Simulation summary

1. KInS2 in R3m: r2SCAN meta-GGA E_form -1.12 eV/atom
2. Ga4AlP5 in I-4m2: PET-OMAD-S (machine-learned potential) E_form -0.43 eV/atom
3. Mg3N2 in R-3c: DFT (PBEsol) E_form -0.77 eV/atom [expt.: Mg3N2 (cubic, Ia-3): formation enthalpy -461 kJ/mol]
4. Sc3N in R-3c: DFT-LDA E_form -1.11 eV/atom
5. KYSeTe in R3m: HSE06 hybrid DFT (remark: doubtful: it includes the strain energy of another functional's geometry) E_form -1.80 eV/atom
6. KGaSi in P6_3/mmc: r2SCAN meta-GGA E_form -0.19 eV/atom
7. Cs2HfBr6 in R-3m: DFT-LDA (remark: doubtful: it includes the strain energy of another functional's geometry) E_form -2.14 eV/atom [expt.: Cs2HfBr6 (Fm-3m): formation enthalpy -1793 kJ/mol, or -2.065 eV/atom (298 K)]
8. MgZn3TeSe3 in Pm: HSE06 hybrid DFT E_form -0.91 eV/atom
9. Au4Se4IBr3 in P1: r2SCAN meta-GGA E_form -0.22 eV/atom
10. Ba3SrN4Cl2 in P1: rev-vdW-DF2 (remark: doubtful: it includes the strain energy of another functional's geometry) E_form -1.40 eV/atom
11. Sn2CGe in P6_3mc: PET-MAD-S 1.6 (machine-learned potential) E_form 0.63 eV/atom
12. Ti2NiAg in Fm-3m: r2SCAN meta-GGA E_form 0.03 eV/atom
13. Ti2H in C2/m: PET-OMAD-S (machine-learned potential) E_form -0.28 eV/atom
14. ZrCu2Hg in Fm-3m: r2SCAN meta-GGA E_form -0.16 eV/atom
15. Zr3Ta3SiAs2 in P-62m: MS-PBEl (remark: doubtful: it includes the strain energy of another functional's geometry) E_form -0.72 eV/atom
16. Ba2PtZn in Amm2: r2SCAN meta-GGA E_form -0.58 eV/atom